Computed values

Q: What does PBEsol give for a v_Mg (q = 0) center in MgZr4InC2 in P-6m2 (32-atom simulation cell, with respect to the elemental phases)?
A: The defect formation energy is 1.79 eV.